Calculated properties

1. K3InBr4 (space group I4/mmm), (100) surface, 16.3 Å film: HSE03 ionization potential 4.94 eV
2. CaHOF (space group #31), (010) facet, d_slab = 11.1 Å: HISS ionization potential 8.62 eV
3. AgBi2O3F (space group #11), (010) facet, d_slab = 7.1 Å: r2SCAN+D4 ionization potential 5.13 eV
4. barium calcium uranium oxide (Ba2CaUO6) (space group #14), (010) facet, d_slab = 12.2 Å: r2SCAN ionization potential 4.88 eV